Simulation summary

- tetragonal CoH4Sr2 in I4/mmm, No. 139: r2SCAN meta-GGA crystal density 3.92 g/cm3, signed distance to the hull of all other phases (positive above) 135 meV atom⁻¹, energy of cohesion 2.95 eV/atom, DOS at the Fermi level 0.15 per eV per atom
- monoclinic Na2O3Te in P21/c, No. 14: r2SCAN+rVV10 crystal density 4.37 g/cm3, signed distance to the hull of all other phases (positive above) -55 meV atom⁻¹, energy of cohesion 3.89 eV/atom
- hexagonal AlCaGe in P-6m2, No. 187: r2SCAN meta-GGA crystal density 3.39 g/cm3, signed distance to the hull of all other phases (positive above) 42 meV atom⁻¹, energy of cohesion 3.71 eV/atom, DOS at the Fermi level 0.33 per eV per atom
- cubic AgCoCs2F6 in Fm-3m, No. 225: r2SCAN+rVV10 crystal density 5.71 g/cm3, signed distance to the hull of all other phases (positive above) -39 meV atom⁻¹, energy of cohesion 3.95 eV/atom
- rock-salt LaO: r2SCAN+rVV10 crystal density 7.62 g/cm3, signed distance to the hull of all other phases (positive above) -15 meV atom⁻¹, energy of cohesion 6.67 eV/atom, DOS at the Fermi level 0.51 per eV per atom
- LaAuSb2 in P4/nmm: r2SCAN+rVV10 crystal density 8.98 g/cm3, signed distance to the hull of all other phases (positive above) 237 meV atom⁻¹, energy of cohesion 4.05 eV/atom, DOS at the Fermi level 0.36 per eV per atom
- Cs2PdSe2 in Immm: r2SCAN+rVV10 crystal density 5.55 g/cm3, signed distance to the hull of all other phases (positive above) -35 meV atom⁻¹, energy of cohesion 3.36 eV/atom
- hexagonal InS2Tl in P63/mmc, No. 194: r2SCAN+rVV10 crystal density 6.70 g/cm3, signed distance to the hull of all other phases (positive above) -43 meV atom⁻¹, energy of cohesion 3.50 eV/atom
- trigonal Al2CaSi2 in P-3m1, No. 164: r2SCAN meta-GGA crystal density 2.37 g/cm3, signed distance to the hull of all other phases (positive above) -69 meV atom⁻¹, energy of cohesion 4.08 eV/atom, DOS at the Fermi level 0.09 per eV per atom
- tetragonal As4Ga5Si11 in P-4m2, No. 115: r2SCAN meta-GGA crystal density 3.73 g/cm3, signed distance to the hull of all other phases (positive above) 33 meV atom⁻¹, energy of cohesion 4.00 eV/atom, DOS at the Fermi level 0.09 per eV per atom
- monoclinic GaPS3Se in P21/c, No. 14: r2SCAN+rVV10 crystal density 3.16 g/cm3, energy of cohesion 3.55 eV/atom
- orthorhombic MgNaO4P in Pna21, No. 33: r2SCAN+rVV10 crystal density 2.67 g/cm3, energy of cohesion 5.26 eV/atom
- tetragonal In2Mg2Pd in P4mm, No. 99: r2SCAN meta-GGA crystal density 6.23 g/cm3, signed distance to the hull of all other phases (positive above) 49 meV atom⁻¹, energy of cohesion 2.81 eV/atom, DOS at the Fermi level 0.36 per eV per atom
- trigonal HfS6Sn2 in P-3m1, No. 164: r2SCAN+rVV10 crystal density 4.91 g/cm3, signed distance to the hull of all other phases (positive above) 0 meV atom⁻¹, energy of cohesion 4.51 eV/atom
- rhombohedral Li3NiP2Sr in R3m, No. 160: r2SCAN meta-GGA crystal density 3.34 g/cm3, energy of cohesion 3.40 eV/atom, DOS at the Fermi level 0.312 per eV per atom
- cubic Li2MnSn in F-43m, No. 216: r2SCAN meta-GGA crystal density 4.43 g/cm3, energy of cohesion 2.73 eV/atom
- orthorhombic BBe2Co2Ni in Cmcm, No. 63: r2SCAN meta-GGA crystal density 6.61 g/cm3, energy of cohesion 4.89 eV/atom, DOS at the Fermi level 0.39 per eV per atom
- tetragonal CKO in I4/mmm, No. 139: r2SCAN meta-GGA crystal density 2.30 g/cm3, signed distance to the hull of all other phases (positive above) 357 meV atom⁻¹, energy of cohesion 4.70 eV/atom
- β-Li3O4P in Pmn21, No. 31: r2SCAN+rVV10 crystal density 2.54 g/cm3, signed distance to the hull of all other phases (positive above) -156 meV atom⁻¹, energy of cohesion 5.09 eV/atom [measured: density = 2.48 g/cm³ (lithiophosphate, X-ray)]
- Ca2ReO5(CN) in P1: r2SCAN+rVV10 crystal density 3.86 g/cm3, signed distance to the hull of all other phases (positive above) 277 meV atom⁻¹, energy of cohesion 5.83 eV/atom
- tetragonal BiO4Ta in I41/a, No. 88: r2SCAN meta-GGA crystal density 9.40 g/cm3, energy of cohesion 5.96 eV/atom [measured: BiO4Ta (phase not stated): density = 9.149 g/cm³ (from XRD lattice parameters)]
- orthorhombic Cl2O3PoZn2 in Pnma, No. 62: r2SCAN+rVV10 crystal density 5.45 g/cm3, signed distance to the hull of all other phases (positive above) 51 meV atom⁻¹, energy of cohesion 3.46 eV/atom
- infinite-layer CuO2Sr: r2SCAN meta-GGA crystal density 5.78 g/cm3, signed distance to the hull of all other phases (positive above) 9 meV atom⁻¹, energy of cohesion 4.77 eV/atom [measured: CuO2Sr (Cmcm): density = 5.32 g/cm³ (single crystal, X-ray density)]
- hexagonal CuSr in P63/mmc, No. 194: vdW-DF-cx crystal density 4.18 g/cm3, signed distance to the hull of all other phases (positive above) -27 meV atom⁻¹, DOS at the Fermi level 0.57 per eV per atom
- monoclinic CaF5Ga in C2/c, No. 15: r2SCAN+rVV10 crystal density 3.52 g/cm3, signed distance to the hull of all other phases (positive above) 9 meV atom⁻¹, energy of cohesion 4.89 eV/atom
- rhombohedral AsCa2O6Sc in R-3, No. 148: r2SCAN meta-GGA crystal density 4.38 g/cm3, signed distance to the hull of all other phases (positive above) 46 meV atom⁻¹, energy of cohesion 5.68 eV/atom
- OZn: DFT (PBEsol) crystal density 5.74 g/cm3 [measured: density = 5.606 g/cm³ (bulk)]
- C3N4 in P-6m2: r2SCAN+rVV10 crystal density 2.30 g/cm3, signed distance to the hull of all other phases (positive above) 355 meV atom⁻¹, energy of cohesion 5.72 eV/atom [measured: C3N4 (cubic (c-C3N4), primitive): density = 2.62 g/cm³ (X-ray density, recovered to ambient, X-ray diffraction)]
- PtBi2 in P31m: r2SCAN+rVV10 crystal density 13.05 g/cm3, signed distance to the hull of all other phases (positive above) 51 meV atom⁻¹, energy of cohesion 3.96 eV/atom, DOS at the Fermi level 0.30 per eV per atom [measured: PtBi2 (pyrite, Pa-3): density = 13.526 g/cm³ (298 K)]
- epsilon-HfH2 in I4/mmm: r2SCAN meta-GGA crystal density 11.62 g/cm3, signed distance to the hull of all other phases (positive above) -49 meV atom⁻¹, energy of cohesion 4.24 eV/atom, DOS at the Fermi level 0.15 per eV per atom [measured: density = 11.4 g/cm³ (tetragonal, 298 K)]
- trigonal Ge3PdPt2Ti3 in P3m1, No. 156: r2SCAN+rVV10 crystal density 9.15 g/cm3, signed distance to the hull of all other phases (positive above) 28 meV atom⁻¹, energy of cohesion 5.71 eV/atom
- tetragonal InNZn in P4/nmm, No. 129: r2SCAN+rVV10 crystal density 6.22 g/cm3, signed distance to the hull of all other phases (positive above) 122 meV atom⁻¹, energy of cohesion 3.02 eV/atom, DOS at the Fermi level 0.13 per eV per atom